Simulation summary

- isolated neutral V–Te atom pair, most stable electronic state found, E = 0 for the dissociated atoms: scalar-relativistic ωB97M-V (remark: not checked against measurements) V(r = 0.3 Å) 7715.4 eV, V(r = 0.35 Å) 5208.3 eV, V(r = 0.4 Å) 3657.5 eV, V(r = 0.45 Å) 2656.6 eV, V(r = 0.5 Å) 1962.6 eV, V(r = 0.6 Å) 1074.9 eV
- isolated neutral Cr–Sr atom pair, most stable electronic state found, E = 0 for the dissociated atoms: scalar-relativistic MP2 (remark: not checked against measurements; less sure, as one determinant describes the pair poorly) V(r = 1.8 Å) 4.552 eV
- isolated neutral Tc–Tl atom pair, most stable electronic state found, E = 0 for the dissociated atoms: scalar-relativistic LDA (remark: not checked against measurements) V(r = 0.9 Å) 448.2 eV, V(r = 1 Å) 280.0 eV
- isolated neutral Te–W atom pair, most stable electronic state found, E = 0 for the dissociated atoms: scalar-relativistic LDA (remark: not checked against measurements; lacks spin-orbit coupling, which matters here) V(r = 1.8 Å) 5.034 eV, V(r = 2 Å) -1.542 eV, V(r = 2.2 Å) -3.940 eV, V(r = 2.4 Å) -4.374 eV
- isolated neutral Kr–I atom pair, most stable electronic state found, E = 0 for the dissociated atoms: scalar-relativistic r²SCAN (remark: not checked against measurements) V(r = 3.5 Å) -0.028 eV
- an isolated pair of neutral Kr and Re atoms, lowest electronic state found, relative to the separate atoms: scalar-relativistic ωB97M-V (remark: not checked against measurements; lacks spin-orbit coupling, which matters here) V(r = 1.1 Å) 145.7 eV, V(r = 1.2 Å) 95.24 eV, V(r = 1.3 Å) 63.40 eV, V(r = 1.4 Å) 42.56 eV, V(r = 1.5 Å) 28.74 eV, V(r = 1.6 Å) 19.61 eV
- isolated neutral Pd–Tl atom pair, most stable electronic state found, E = 0 for the dissociated atoms: scalar-relativistic r²SCAN (remark: not checked against measurements; lacks spin-orbit coupling, which matters here) V(r = 1.1 Å) 198.9 eV, V(r = 1.2 Å) 129.6 eV, V(r = 1.3 Å) 85.01 eV, V(r = 1.4 Å) 55.10 eV, V(r = 1.5 Å) 34.91 eV, V(r = 1.6 Å) 21.50 eV
- isolated neutral Ca–Bi atom pair, most stable electronic state found, E = 0 for the dissociated atoms: scalar-relativistic r²SCAN (remark: not checked against measurements) V(r = 0.7 Å) 767.6 eV, V(r = 0.8 Å) 472.5 eV, V(r = 0.9 Å) 304.5 eV, V(r = 1 Å) 202.8 eV
- isolated neutral Fe–Co atom pair, most stable electronic state found, E = 0 for the dissociated atoms: scalar-relativistic ωB97M-V (remark: not checked against measurements) V(r = 2 Å) 0.041 eV
- isolated neutral F–Kr atom pair, most stable electronic state found, E = 0 for the dissociated atoms: scalar-relativistic ωB97M-V (remark: not checked against measurements) V(r = 1 Å) 49.26 eV, V(r = 1.1 Å) 30.30 eV, V(r = 1.2 Å) 19.12 eV, V(r = 1.3 Å) 12.33 eV, V(r = 1.4 Å) 8.031 eV, V(r = 1.5 Å) 5.205 eV
- isolated neutral Rh–Pt atom pair, most stable electronic state found, E = 0 for the dissociated atoms: scalar-relativistic Hartree-Fock (remark: not checked against measurements) V(r = 0.4 Å) 7904.4 eV, V(r = 0.45 Å) 5481.2 eV, V(r = 0.5 Å) 3899.8 eV, V(r = 0.6 Å) 2129.5 eV, V(r = 0.7 Å) 1225.2 eV, V(r = 0.8 Å) 713.7 eV
- an isolated pair of neutral Si and Cl atoms, lowest electronic state found, relative to the separate atoms: scalar-relativistic ωB97M-V (remark: not checked against measurements) V(r = 0.9 Å) 101.7 eV, V(r = 1 Å) 68.56 eV, V(r = 1.1 Å) 44.28 eV, V(r = 1.2 Å) 27.00 eV, V(r = 1.3 Å) 15.25 eV, V(r = 1.4 Å) 7.512 eV
- isolated neutral He–Se atom pair, most stable electronic state found, E = 0 for the dissociated atoms: scalar-relativistic Hartree-Fock (remark: not checked against measurements) V(r = 2.2 Å) 0.494 eV, V(r = 2.4 Å) 0.262 eV, V(r = 2.6 Å) 0.137 eV, V(r = 2.8 Å) 0.071 eV
- isolated neutral Ni–Hg atom pair, most stable electronic state found, E = 0 for the dissociated atoms: scalar-relativistic Hartree-Fock (remark: not checked against measurements) V(r = 2.4 Å) 1.211 eV
- isolated neutral P–Sb atom pair, most stable electronic state found, E = 0 for the dissociated atoms: scalar-relativistic r²SCAN (remark: not checked against measurements; the basis may hold a barely bound electron too tightly) V(r = 0.4 Å) 2633.9 eV
- isolated neutral Cl–Cs atom pair, most stable electronic state found, E = 0 for the dissociated atoms: scalar-relativistic LDA (remark: not checked against measurements) V(r = 1.2 Å) 82.61 eV, V(r = 1.3 Å) 55.83 eV, V(r = 1.4 Å) 37.49 eV, V(r = 1.5 Å) 25.25 eV, V(r = 1.6 Å) 16.85 eV, V(r = 1.8 Å) 6.329 eV